With r2SCAN, we obtain for Mg5Pd2 (Ibam, #72) a reflectance (450 nm) of 72 %, a reflectance (550 nm) of 77 %, a reflectance (633 nm) of 84 % and a reflectance (650 nm) of 85 %.
With r2SCAN, we obtain for ZrTl (P4/mmm, #123) a reflectance (450 nm) of 50 %, a reflectance (550 nm) of 48 %, a reflectance (633 nm) of 49 % and a reflectance (650 nm) of 48 %.
Calculations on Cu3Ga (Imm2, #44) with r2SCAN yield a reflectance (450 nm) of 58 %, a reflectance (550 nm) of 56 %, a reflectance (633 nm) of 75 % and a reflectance (650 nm) of 77 %.
With r2SCAN, we obtain for Ti3Rh2Zn (P-3m1) a reflectance (450 nm) of 48 %, a reflectance (550 nm) of 48 %, a reflectance (633 nm) of 56 % and a reflectance (650 nm) of 57 %.
Calculations on Cu5Au2Al2 (C2/m, #12) with r2SCAN yield a reflectance (450 nm) of 52 %, a reflectance (550 nm) of 71 %, a reflectance (633 nm) of 72 % and a reflectance (650 nm) of 72 %.
With r2SCAN+rVV10, we obtain for La6P5F (C2/m, #12) a reflectance (450 nm) of 28 %, a reflectance (550 nm) of 29 %, a reflectance (633 nm) of 28 % and a reflectance (650 nm) of 27 %.
With r2SCAN, we obtain for RhAuAl2 (Amm2, #38) a reflectance (450 nm) of 50 %, a reflectance (550 nm) of 55 %, a reflectance (633 nm) of 56 % and a reflectance (650 nm) of 57 %.
With r2SCAN, we obtain for Pd4Cu3Sn (P4/mmm, #123) a reflectance (450 nm) of 52 %, a reflectance (550 nm) of 60 %, a reflectance (633 nm) of 64 % and a reflectance (650 nm) of 65 %.
With r2SCAN, we obtain for Ba2In2Al (C2/m, #12) a reflectance (450 nm) of 48 %, a reflectance (550 nm) of 49 %, a reflectance (633 nm) of 48 % and a reflectance (650 nm) of 48 %.
With r2SCAN, we obtain for Mg2Ag3Zn (Cmmm) a reflectance (450 nm) of 74 %, a reflectance (550 nm) of 58 %, a reflectance (633 nm) of 63 % and a reflectance (650 nm) of 69 %.
With r2SCAN, we obtain for ScNi2 (Fd-3m, #227) a reflectance (450 nm) of 57 %, a reflectance (550 nm) of 62 %, a reflectance (633 nm) of 71 % and a reflectance (650 nm) of 72 %.
Calculations on RhPd3Pt4 (I4/mmm, #139) with r2SCAN yield a reflectance (450 nm) of 71 %, a reflectance (550 nm) of 76 %, a reflectance (633 nm) of 78 % and a reflectance (650 nm) of 78 %.
Calculations on Hf4Mn3Ru (P4/mmm, #123) with r2SCAN yield a reflectance (450 nm) of 51 %, a reflectance (550 nm) of 48 %, a reflectance (633 nm) of 49 % and a reflectance (650 nm) of 50 %.
Calculations on ZrVRu (Imma, #74) with r2SCAN yield a reflectance (450 nm) of 61 %, a reflectance (550 nm) of 61 %, a reflectance (633 nm) of 62 % and a reflectance (650 nm) of 62 %.
With r2SCAN, we obtain for Zr3NbRu2 (P4/mmm) a reflectance (450 nm) of 52 %, a reflectance (550 nm) of 55 %, a reflectance (633 nm) of 60 % and a reflectance (650 nm) of 60 %.
With r2SCAN, we obtain for TiNb2Ge6 (C222, #21) a reflectance (450 nm) of 57 %, a reflectance (550 nm) of 58 %, a reflectance (633 nm) of 58 % and a reflectance (650 nm) of 57 %.
Calculations on BaPd2InSn (P4/nmm, #129) with r2SCAN yield a reflectance (450 nm) of 40 %, a reflectance (550 nm) of 68 %, a reflectance (633 nm) of 73 % and a reflectance (650 nm) of 72 %.
With r2SCAN, we obtain for LaRuGa4 (Cmcm, #63) a reflectance (450 nm) of 57 %, a reflectance (550 nm) of 59 %, a reflectance (633 nm) of 59 % and a reflectance (650 nm) of 58 %.
Calculations on WMoRhPt (Pmmm, #47) with r2SCAN yield a reflectance (450 nm) of 61 %, a reflectance (550 nm) of 63 %, a reflectance (633 nm) of 63 % and a reflectance (650 nm) of 63 %.
Calculations on Zr4Sn2CN (P-3m1) with r2SCAN yield a reflectance (450 nm) of 52 %, a reflectance (550 nm) of 50 %, a reflectance (633 nm) of 47 % and a reflectance (650 nm) of 47 %.
Calculations on Y4Sc (I4/mmm, #139) with r2SCAN yield a reflectance (450 nm) of 46 %, a reflectance (550 nm) of 50 %, a reflectance (633 nm) of 50 % and a reflectance (650 nm) of 51 %.
With r2SCAN, we obtain for Zr6PtZn (I4/mmm, #139) a reflectance (450 nm) of 55 %, a reflectance (550 nm) of 64 %, a reflectance (633 nm) of 66 % and a reflectance (650 nm) of 66 %.
With r2SCAN, we obtain for TiTaAl (Pnma) a reflectance (450 nm) of 52 %, a reflectance (550 nm) of 56 %, a reflectance (633 nm) of 55 % and a reflectance (650 nm) of 55 %.
Calculations on Mg2CuN (Cmcm, #63) with r2SCAN yield a reflectance (450 nm) of 40 %, a reflectance (550 nm) of 43 %, a reflectance (633 nm) of 60 % and a reflectance (650 nm) of 63 %.
Calculations on ScMg2CSb (P4/mmm, #123) with r2SCAN yield a reflectance (450 nm) of 49 %, a reflectance (550 nm) of 46 %, a reflectance (633 nm) of 44 % and a reflectance (650 nm) of 44 %.
Calculations on Ta6NiSn2 (P-62m, #189) with r2SCAN yield a reflectance (450 nm) of 50 %, a reflectance (550 nm) of 53 %, a reflectance (633 nm) of 54 % and a reflectance (650 nm) of 55 %.
With r2SCAN, we obtain for SrAg4Ga (Cmmm, #65) a reflectance (450 nm) of 66 %, a reflectance (550 nm) of 72 %, a reflectance (633 nm) of 76 % and a reflectance (650 nm) of 76 %.
With r2SCAN, we obtain for CaSc(BO3)2 (R-3) a reflectance (450 nm) of 4 %, a reflectance (550 nm) of 4 %, a reflectance (633 nm) of 7 % and a reflectance (650 nm) of 7 %.
With r2SCAN, we obtain for Zr2PtAuAl2 (P-6m2, #187) a reflectance (450 nm) of 53 %, a reflectance (550 nm) of 52 %, a reflectance (633 nm) of 53 % and a reflectance (650 nm) of 52 %.
Calculations on Ca4PtSn3 (Pmm2, #25) with r2SCAN yield a reflectance (450 nm) of 39 %, a reflectance (550 nm) of 47 %, a reflectance (633 nm) of 45 % and a reflectance (650 nm) of 44 %.
Calculations on ordered Mg0.5Zn0.5Au (Fm-3m, #225) with r2SCAN yield a reflectance (450 nm) of 84 %, a reflectance (550 nm) of 80 %, a reflectance (633 nm) of 71 % and a reflectance (650 nm) of 71 %.
With r2SCAN, we obtain for La3RhIrPdSn3 (P-6, #174) a reflectance (450 nm) of 48 %, a reflectance (550 nm) of 48 %, a reflectance (633 nm) of 53 % and a reflectance (650 nm) of 51 %.